Simulation summary

According to an optimally tuned hybrid (PBE-based), β-Ga2O3 (C2/m) has a tuned amount of Fock exchange in the short range of 27.6 % and a spread Ω of the Wannier function used in the optimal tuning of 1.04 Å².